First-principles data

## rhombohedral WV6O12 (R-3), with the lattice vectors of In6WO12
DFT (r2SCAN) results
remark: doubtful: two programs disagree under PBEsol
largest atomic spin magnetic moment: 1.720 μ_B